Computed values

- Na<sub>2</sub>AlNbO<sub>5</sub> (101) surface (space group Cc): r²SCAN γ<sub>surf</sub> 1.19 J/m²
- Y<sub>11</sub>Fe<sub>12</sub>C<sub>18</sub> (110) surface (space group I-43m): r²SCAN γ<sub>surf</sub> 2.29 J/m²
- CaSiN<sub>2</sub> (calcium silicon nitride) (space group Pbca), (001) face: r²SCAN γ<sub>surf</sub> 1.52 J/m²
- RbInAs<sub>4</sub> (111) surface (space group C2): r²SCAN+rVV10 (remark: may be polar) γ<sub>surf</sub> 0.50 J/m²
- Li<sub>2</sub>Ti<sub>4</sub>O<sub>9</sub> (10-12) surface (space group P3c1): r²SCAN γ<sub>surf</sub> 1.11 J/m²
- BeGeN<sub>2</sub> (320) surface (space group Pna2<sub>1</sub>): r²SCAN (remark: may be polar) γ<sub>surf</sub> 2.36 J/m²
- Mn<sub>3</sub>Al<sub>5</sub>N<sub>8</sub> (01-12) surface (space group P3m1): r²SCAN γ<sub>surf</sub> 1.98 J/m²
- ZnAl<sub>2</sub>SiN<sub>4</sub> (230) surface (space group Pmn2<sub>1</sub>): r²SCAN γ<sub>surf</sub> 2.23 J/m²
- Pt4AsTe2 (space group R3m), (0001) surface: r²SCAN+D4 γ<sub>surf</sub> 0.24 J/m²
- HoMg<sub>2</sub>S<sub>3</sub> (10-11) surface (space group P-3m1): r²SCAN+rVV10 γ<sub>surf</sub> 0.87 J/m²
- Cs2GeCl2F2 (space group Pnma), (111) surface: r²SCAN+rVV10 (remark: perhaps lowered by a distortion) γ<sub>surf</sub> 0.19 J/m²
- Li<sub>2</sub>PdSn (111) surface (space group F-43m): r²SCAN γ<sub>surf</sub> 0.79 J/m²
- LiLa2Mg16 (space group R3m), (10-11) surface: r²SCAN γ<sub>surf</sub> 0.83 J/m²
- TeO<sub>3</sub> (tellurium trioxide) (space group R-3c), (01-12) face: r²SCAN γ<sub>surf</sub> 1.36 J/m²
- In<sub>3</sub>AsSe<sub>3</sub> (001) surface (space group Cm): r²SCAN+rVV10 (remark: perhaps lowered by a distortion) γ<sub>surf</sub> 0.57 J/m²
- Sc<sub>2</sub>BiTe (20-21) surface (space group P-6m2): r²SCAN+rVV10 γ<sub>surf</sub> 1.01 J/m²
- Tl3AsS3 (space group R3m), (11-23) surface: r²SCAN+rVV10 γ<sub>surf</sub> 0.30 J/m²
- K<sub>3</sub>C<sub>4</sub>S (0001) surface (space group P3m1): r²SCAN+rVV10 γ<sub>surf</sub> 0.16 J/m²
- CsCuGeSe<sub>3</sub> (001) surface (space group Fddd): r²SCAN γ<sub>surf</sub> 0.08 J/m²
- BaOs<sub>2</sub>B<sub>2</sub> (001) surface (space group I4/mmm): r²SCAN γ<sub>surf</sub> 0.78 J/m²
- Cs8AlO4 (space group I-42m), (101) surface: r²SCAN γ<sub>surf</sub> 0.03 J/m²
- BeSi3B21As3 (space group P1), (141) surface: r²SCAN+rVV10 (remark: may be polar) γ<sub>surf</sub> 2.63 J/m²
- Na<sub>3</sub>AlF<sub>6</sub> (sodium hexafluoroaluminate) (space group R3), (0001) face: r²SCAN γ<sub>surf</sub> 0.55 J/m²
- Ag<sub>2</sub>AuTaS<sub>4</sub> (110) surface (space group Pmn2<sub>1</sub>): r²SCAN+rVV10 γ<sub>surf</sub> 0.30 J/m²
- Si20BC18N (space group Pmm2), (201) surface: r²SCAN (remark: may be polar) γ<sub>surf</sub> 3.77 J/m²
- Sr<sub>2</sub>MgTeO<sub>6</sub> (0001) surface (space group R-3): r²SCAN (remark: may be polar) γ<sub>surf</sub> 2.07 J/m²
- NiCr2O7 (space group P21/c), (001) surface: r²SCAN+U γ<sub>surf</sub> 0.30 J/m²
- AlOF (space group Cmcm), (010) surface: r²SCAN γ<sub>surf</sub> 1.04 J/m²
- Zn2AsBr (space group I-42d), (101) surface: r²SCAN+rVV10 γ<sub>surf</sub> 0.43 J/m²
- Li<sub>6</sub>Pd<sub>5</sub>As (10-10) surface (space group P-62m): r²SCAN γ<sub>surf</sub> 0.81 J/m²
- LiTiWCo2As3 (space group P3m1), (01-14) surface, no spin: r²SCAN (remark: may be polar) γ<sub>surf</sub> 1.33 J/m²
- Na3AgTe2 (space group Ibam), (121) surface: r²SCAN+rVV10 γ<sub>surf</sub> 0.28 J/m²